Computed values

Formula & Case & Functional & Remark & Result \\
\hline
Si$_{0.5}$Ge$_{0.5}$(100) surface with OH on the Si atom and H on the Ge atom of every dimer, on alternating sides of the dimer row & etch step (*GeH)(*Si)2Si(OH) + HBr(g) → (*GeH)(*Si)2SiBr + H2O(g) (HBr replacing OH), initial d(Si–O) = 1.66 Å, d(Si–Si) = 2.35 and 2.36 Å, d(Si–Ge) = 2.47 Å at the reacting Si, 1.66 Å bond cleaved, 1.22 nm² supercell & r²SCAN+rVV10 & its k-points omit Γ, so the gap may be too wide; one random arrangement of the alloy & lowest unoccupied eigenvalue of the reacted slab, referenced to the vacuum level, with no gas-phase products present -3.42 eV \\
Si(110) with a single hydrogen atom chemisorbed on each first-layer silicon atom & etch step (*Si)(*SiH)2Si• + IF5(g) → (*Si)(*SiH)2SiF + IF4(g) (the dangling bond taking F from IF5), 1.25 nm² slab model & HSE06-D3(BJ)//r²SCAN+rVV10 & its k-points omit Γ, so the gap may be too wide & lowest unoccupied eigenvalue of the reacted slab, referenced to the vacuum level, with no gas-phase products present -3.18 eV \\
Ge(111) with a single hydrogen atom chemisorbed on each first-layer germanium atom & etch step (*Ge)3GeH + N2O(g) → (*Ge)2GeH-O-*Ge + N2(g) (N2O inserting O into the Ge-Ge back bond), 1.25 nm² slab model & r²SCAN+rVV10 & its k-points omit Γ, so the gap may be too wide & lowest unoccupied eigenvalue of the reacted slab, referenced to the vacuum level, with no gas-phase products present -3.30 eV \\
α-quartz SiO$_2$(0001), fully dehydroxylated, Si–O–Si bridged & etch step (*O)SiF3 + H2O(g) → *OH + SiF3(OH)(g) (H2O breaking the last Si-O back bond; once the site has reacted with 3 HF), 1.44 nm² slab model & r²SCAN+rVV10 & one edge is a state of the slab's back & lowest unoccupied eigenvalue of the reacted slab, referenced to the vacuum level, with no gas-phase products present -2.16 eV \\
hydroxylated m-HfO$_2$(001) slab carrying 7.6 bridging OH groups per square nanometre & reaction O-Zr(C5H5)(NMe2)2* + H2O → O-Zr(C5H5)(NMe2)(OH)* + HNMe2 (co-reactant's ligand exchange; following O-H* + ZrCp(NMe2)3 → O-Zr(C5H5)(NMe2)2* + HNMe2; the grafted Zr is bonded to two O and one OH of the surface), lateral cell size 1.06 nm² & r²SCAN+rVV10 & - & vacuum-aligned lowest empty level of the slab after reaction and purge of any gaseous product -2.20 eV; post-step minus pre-step surface dipole moment per cell (outward positive, any released gas excluded) -0.34 e Å \\
H-capped (2×2) GaP(001) & reaction Si2H6(g) + H* → SiH3* + SiH4(g) (exchange with a surface group; the molecule's Si atom bonds to the surface group's H atom, and the rest of the molecule stays on the surface) at a surface P atom, one H on every surface dimer, 1.18 nm² simulation cell & r²SCAN+rVV10 & its k-points omit Γ, so the gap may be too wide & vacuum-aligned lowest empty level of the slab after reaction and purge of any gaseous product -3.03 eV \\
β-Si$_3$N$_4$(0001) surface with 6.0 NH$_2$/nm² and 6.0 NH/nm² & reaction Si-N-H* + Ti(NMe2)4 → Si-N-Ti(NMe2)3* + HNMe2 (next cycle's ligand exchange; following N-H* + SiCl4 → N-SiCl3* + HCl and then N-SiCl3* + NH3 → N-SiCl2(NH2)* + HCl and then N-SiCl2(NH2)* + NH3 → N-SiCl(NH2)2* + HCl and then N-SiCl(NH2)2* + NH3 → N-Si(NH2)3* + HCl; the grafted Si is bonded to one NH of the surface), lateral cell size 1.50 nm² & HSE06-D3(BJ)//r²SCAN+rVV10 & - & vacuum-aligned lowest empty level of the slab after reaction and purge of any gaseous product -0.89 eV \\
hydrogen-covered AlN(0001) & reaction B(C2H5)3(g) + H* → B(C2H5)2* + C2H6(g) (exchange with a surface group; the molecule's C atom bonds to the surface group's H atom, and the rest of the molecule stays on the surface) at a surface Al atom, H on 75% of the outermost-layer atoms, 1.00 nm² cell & HSE06-D3(BJ)//r²SCAN+rVV10 & its k-points omit Γ, so the gap may be too wide & vacuum-aligned lowest empty level of the slab after reaction and purge of any gaseous product -2.84 eV \\